DFT results

compound; space group; case; method; remark; result
Si (elemental silicon); -; interstitial manganese (Mnᵢ), lowest-energy configuration for each charge state; DFT-HSE06; -; "thermodynamic transition level ε(+1/0) relative to the valence band maximum at a hydrostatic volumetric strain of -1.5% 0.932 eV; thermodynamic transition level ε(+1/0) relative to the valence band maximum at a hydrostatic volumetric strain of +1.5% 1.000 eV; Ev-referenced +1/0 charge-state transition energy at -2% biaxial strain in the (001) plane, most favourable orientation 0.786 eV; (+1/0) charge transition level above the VBM at -1% strain under uniaxial stress along [110], most favorable defect orientation 0.876 eV; (+1/0) charge transition level above the VBM at +1% strain under uniaxial stress along [110], most favorable defect orientation 0.928 eV"
the gas-phase dissociation SiMe(OMe)3⁺ → SiMe(OMe)2⁺ + OCH3; -; -; ωB97M-V//ωB97X-D3(BJ); not checked against measurements; energy of dissociation at 0 K 1.57 eV
AlMe3 adsorbed on α-cristobalite SiO2(101) with 4.9 Cl per nm²; -; non-dissociative adsorption, θ = 0.61 nm⁻²; RPA@PBEsol//r²SCAN+rVV10; "not checked against measurements; counts from the monomer, though the vapour can be largely dimers; at best metastable, as a reacted form is lower in r2SCAN+rVV10"; Ead (negative values indicate attraction to the surface) -0.27 eV
Σ5 (310)[001] symmetric tilt grain boundary in diamond-cubic C; -; -; DFT-PBEsol; not checked against measurements; ideal work of separation 9.28 J m⁻²
an isolated pair of neutral Sr and Xe atoms; -; lowest electronic state found, relative to the separate atoms; scalar-relativistic Hartree-Fock; not checked against measurements; "interaction energy ΔE_int at 2.4 Å 4.260 eV; interaction energy ΔE_int at 2.6 Å 2.519 eV; interaction energy ΔE_int at 2.8 Å 1.559 eV; interaction energy ΔE_int at 3 Å 1.022 eV; interaction energy ΔE_int at 3.25 Å 0.652 eV; interaction energy ΔE_int at 3.5 Å 0.442 eV"
amorphous Ga2O3; -; "Ga atom (bonded to 6 O; to 5 O without the defect; 3.80 Å from the defect) at an O vacancy (charge 0; the missing O was bonded to 3 Ga; nearest metals Ga at 1.7 Å, Ga at 1.9 Å, Ga at 3.1 Å, Ga at 3.2 Å and Ga at 3.7 Å)"; HSE06 on r²SCAN geometries; "such values missed their lab check; a learned potential made the glass; includes a lasting rearrangement of the glass"; gallium-71 quadrupolar coupling C_Q 13.6 MHz
an O vacancy near the interface of amorphous Al2O3 on ZnO(11-20); -; 0.5 Å into the ZnO from interface 1, total charge 0, reaction: the O vacancy + H2 → 2 H on its cations; DFT-HSE06; "one path at one site in one model; the H2 is bound to the site; not checked against measurements"; "forward activation energy 0.74 eV; reverse reaction barrier 1.44 eV; ΔE_rxn -0.70 eV"
ferroelectric lithium metaniobate; R3c; interstitial hydrogen (Hᵢ); DFT-HSE06; "a lower state may be missing; the carriers may be the host's own; a charge may not be stable; not checked against measurements"; minimum stable charge q_min -1 e
cubic ZrB₁₂ (zirconium dodecaboride); Fm-3m; at the r2SCAN equilibrium geometry; r²SCAN+SOC + Boltzmann transport with a constant mean free path; the same calculation in r2SCAN missed its lab check; "apparent Hall density at T = 295 K based on the magnitude of the average RH 2.72 ×10²² cm⁻³; Hall-effect mobility at 295 K per nm of carrier mean free path 1.75 cm²/(V s)"
180° domain wall on the (10-10) plane in wurtzite BeO; -; IDB* (zigzag) inversion domain wall, biaxial strain +2% normal to the polar axis; HSE06 on r²SCAN+rVV10 geometries; "not checked against measurements; small changes of the gap are unreliable"; "computed Eg (of a single domain, on the supercell's k-mesh) 9.21 eV; computed Eg (with the walls, on the supercell's k-mesh) 9.12 eV; ΔEv (relative to single domain) 0.06 eV; conduction-band edge shift relative to a single domain -0.03 eV"
gas-phase dissociative electron attachment e⁻ + ZnCl2(NMe3) → ZnCl(NMe3) + Cl⁻; -; -; ωB97M-V//ωB97X-D3(BJ); not checked against measurements; thermochemical threshold Eth(0 K) 1.12 eV
the gas-phase dissociation HfCp2Br2⁺ → HfCpBr2⁺ + Cp; -; -; ωB97M-V//ωB97X-D3(BJ); not checked against measurements; energy of dissociation at 0 K 2.32 eV